{"compound": "CaAu7", "space_group": "Fm-3m", "system": "neutral Au interstitial, 32-atom cell", "method": "HSE06", "density of electronic states g(E) within roughly 0.4 eV on either side of the Fermi level [states/eV per atom]": 0.244}
{"compound": "La5Zn2Sn", "space_group": "I4/mcm", "system": "neutral La vacancy (14-fold site), 32-atom cell", "method": "HSEsol", "density of electronic states g(E) within roughly 0.4 eV on either side of the Fermi level [states/eV per atom]": 0.957}
{"compound": "monoclinic CaYO2Cl", "space_group": "#12", "system": "(010)-oriented surface, d_slab = 5.9 Å", "method": "HSE06", "surface energy γ [J/m²]": 0.8}
{"compound": "Y3Sn7", "space_group": "Cmmm", "system": "(100) surface, 6.5 Å film", "method": "PBEsol", "electron work function [eV]": 3.9}
{"compound": "hexagonal intermetallic MnAu3", "space_group": "#194", "system": "(0001)-oriented surface, d_slab = 4.7 Å", "method": "r2SCAN", "remark": "not the ground state", "surface energy γ [J/m²]": 0.9}
{"compound": "AuInTe2", "system": "neutral Te-on-In antisite in a sheet, 32-atom cell", "method": "r2SCAN", "total spin moment ms of the cell [Bohr magnetons]": 1, "largest single-site spin moment (m_max) [Bohr magnetons]": 0.358}
{"compound": "rhombohedral RbScTe2 (rubidium scandium telluride)", "space_group": "#160", "system": "S substitutional on Te (site 2 of 2), 1-in-14 replacement", "method": "PBEsol", "ΔE_sub [eV]": -0.8}
{"compound": "rhombohedral intermetallic Ag2Al3", "space_group": "#166", "system": "neutral interstitial Xe, Al-rich limit, 35-atom supercell", "method": "MACE-MPA-0 (machine-learned potential)", "formation energy E_f [eV]": 3.5}
{"compound": "Cd2HgS2Te", "space_group": "I-4m2", "system": "Sb substituting for Te, 1 in 5", "method": "HSE06", "calculated maximum gap around the Fermi energy [eV]": 0.290, "calculated HOMO-LUMO energy gap ΔEHL [eV]": 0.000, "total spin moment ms of the cell [Bohr magnetons]": 1, "largest single-site spin moment (m_max) [Bohr magnetons]": 0.275}
{"compound": "ZrTi3C2S2", "space_group": "P3m1", "system": "neutral S vacancy (next to 6 Ti), 32-atom cell, from the pure elements", "method": "HSE06", "remark": "doubtful: it includes the strain energy of another functional's geometry", "formation energy E_f [eV]": 3.9}
{"compound": "rocksaline MgMoN2", "system": "Sb substitutional on Mg, 1-in-8 replacement", "method": "PBEsol", "ΔE_sub [eV]": 7.0}
{"compound": "benitoite-type BaSi4O9", "method": "LDA", "formation enthalpy [eV per atom]": -3.2}
{"compound": "hexagonal Pt2Te (platinum telluride)", "space_group": "#194", "system": "(10-11)-oriented surface, d_slab = 12.6 Å", "method": "PBEsol", "density of electronic states g(E) within roughly 0.2 eV on either side of the Fermi level [states/eV per atom]": 0.539}
{"compound": "monoclinic Ti4TaGe3 (titanium tantalum germanide)", "space_group": "#15", "system": "Al substitutional on Ge (next to 2 Ge and 8 Ti), 1-in-12 replacement", "method": "r2SCAN", "density of electronic states g(E) within roughly 0.4 eV on either side of the Fermi level [states/eV per atom]": 0.764}
{"compound": "FeGeO3 clinopyroxene", "space_group": "#15", "system": "(001)-oriented surface, d_slab = 10.0 Å", "method": "PBEsol", "electron work function [eV]": 5.0}
{"compound": "hexagonal Hf2GaN (hafnium gallium nitride)", "space_group": "#194", "system": "(10-10)-oriented surface, d_slab = 11.0 Å", "method": "HSE06", "density of electronic states g(E) within roughly 0.2 eV on either side of the Fermi level [states/eV per atom]": 0.342}